We ran DFT (r2SCAN) on tetragonal Sr₂GeSi₂O₈ in No. 100 and found that its CBM effective mass is 0.42 m₀.
As measured, BP (zincblende, F-43m) has an electron mass of 0.67 m_e (300 K). We ran DFT (PBE) on wurtzite BP in P63mc and found that its CBM effective mass is 0.35 m₀.
We ran DFT (r2SCAN) on SnGe2SiO8 in Imm2 (at 12 GPa) and found that its CBM effective mass is 0.31 m₀.
When orthorhombic GaB₇N₈ in No. 44 (at a pressure of 0.5 GPa) is calculated with DFT (LDA), the CBM effective mass is 0.55 m₀.
When monoclinic tin cadmium zinc oxide Sn₂CdZnO₄ in No. 6 is calculated with DFT (LDA), the CBM effective mass is 0.50 m₀.
When MgCd4ZnTe6 in Cm (+1% biaxial strain in the (001) plane, other dimensions held) is calculated with DFT (r2SCAN), the CBM effective mass is 0.11 m₀.
We ran DFT (PBE) on orthorhombic lead bismuth niobium oxide Pb₂BiNbO₆ in No. 38 (remark: doubtful) and found that its CBM effective mass is 0.64 m₀.
We ran DFT (PBEsol) on monoclinic indium gallium aluminum nitride In₂GaAl₃N₆ in No. 8 ([010] axis strained uniaxially by +0.8%) and found that its CBM effective mass is 0.19 m₀.
We ran DFT (LDA) on rhombohedral BiInSe₂Te in No. 160 (remark: doubtful: the gap is so narrow that the bands may be inverted) and found that its CBM effective mass is 0.18 m₀.
We ran DFT (LDA) on orthorhombic HfSnGe₂O₈ in No. 35 and found that its CBM effective mass is 0.27 m₀.
When tetragonal SnSi₄C₅ in No. 119 is calculated with PBE+D3(BJ), the CBM effective mass is 0.30 m₀.
When hexagonal Ba₂H₃NO₆ in No. 189 ([0001] axis strained uniaxially by -1%) is calculated with DFT (r2SCAN), the CBM effective mass is 3.50 m₀.
When TaNbO5 in Pm (+2% biaxial strain in the (001) plane) is calculated with DFT (PBEsol) (remark: doubtful), the CBM effective mass is 0.43 m₀.
We ran DFT (PBE) on Cs4BiTaCl12 in R-3m (remark: doubtful: the result may have an error that comes from the set-up or the analysis) and found that its CBM effective mass is 5.03 m₀.
When trigonal In₂Ga₂SSe₃ in No. 156 is calculated with PBE+D3(BJ), the CBM effective mass is 0.10 m₀.
We ran DFT (PBE) on orthorhombic TiSiO₄ in No. 26 (remark: doubtful) and found that its CBM effective mass is 2.20 m₀.
We ran DFT (LDA) on monoclinic WMoS₃Se in No. 8 (+3% (100) biaxial strain, out-of-plane dimension fixed) (remark: doubtful: the gap is so narrow that the bands may be inverted) and found that its CBM effective mass is 0.50 m₀.
When rhombohedral GaB₄N₃P₂ in No. 160 is calculated with r²SCAN+rVV10 (remark: doubtful: the gap is so narrow that the bands may be inverted), the CBM effective mass is 0.43 m₀.
When LaAlSe3 in R-3c is calculated with AM05, the CBM effective mass is 0.70 m₀.
We ran DFT (LDA) on BiSeI in Pnma and found that its CBM effective mass is 0.24 m₀.
When rhombohedral scandium oxide Sc₂O₃ in No. 167 is calculated with DFT (PBEsol), the CBM effective mass is 1.68 m₀.
When a 2D sheet of W₂Mo₂S₅Se₃ is calculated with DFT (LDA), the CBM effective mass is 0.41 m₀.
We ran PBE+D3(BJ) on monoclinic AlB₅N₃P₃ in No. 8 (-0.8% (001) biaxial strain) and found that its CBM effective mass is 0.50 m₀.
We ran PBE+D3(BJ) on MgCd2SnO4 in Amm2 (+2% uniaxial strain along [010]) and found that its CBM effective mass is 0.38 m₀.
When orthorhombic copper tantalum sulfide CuTaS₃ in No. 62 (uniaxial [001] strain of -2.25%, laterally clamped) is calculated with GLLB-SC, the CBM effective mass is 0.92 m₀.
We ran r²SCAN+D3(BJ)-ATM on orthorhombic calcium strontium titanium oxide CaSrTi₂O₆ in No. 38 (-3% (001) biaxial strain) and found that its CBM effective mass is 0.63 m₀.
When defect chalcopyrite ZnGa₂S₄ ([100] axis strained uniaxially by -1%) is calculated with DFT (PBEsol), the CBM effective mass is 0.22 m₀.
We ran DFT (PBE) on tetragonal strontium aluminum tantalum oxide Sr₂AlTaO₆ in No. 123 (+1.5% (001) biaxial strain) (remark: doubtful) and found that its CBM effective mass is 0.44 m₀.
When cubic HfSiO₄ in No. 216 is calculated with TASK, the CBM effective mass is 0.65 m₀.
In the lab, unstrained TiO2 (anatase, I41/amd) shows an electron mass of 1 m_e (single crystal). We ran GFN1-xTB (tight binding) on TiO2(B) in C2/m (+2.4% biaxial strain in the (010) plane) (remark: doubtful) and found that its CBM effective mass is 2.61 m₀.
When TiGeSiO6 in P2 (-3% uniaxial strain along [010]) is calculated with DFT (r2SCAN) (remark: doubtful), the CBM effective mass is 3.16 m₀.
When rhombohedral magnesium bismuth hafnium oxide MgBi₂HfO₆ in No. 146 is calculated with DFT (LDA), the CBM effective mass is 0.71 m₀.